Computed values

When a surface Hf atom (bonded to 6 O, and to N of the adsorbate; 1.2 Å below the adsorbate-free surface's top heavy atom) beside intact adsorbed NF3 on HfO₂(001) (monoclinic, hydroxylated, bridging OH at 7.6 nm⁻²) (at a coverage of 0.95/nm²) is calculated with HSE06 ΔSCF on r²SCAN+rVV10 geometries (remark: its lab check passed, but had no case like this; its calibration, in a metal, may not carry over; at best metastable, as a reacted form is lower; less sure for a transition metal in a compound), the Hf 4f7/2 BE (vs. E_vac of the adsorbate-free surface, one-point calibration to experiment) is 21.42 eV.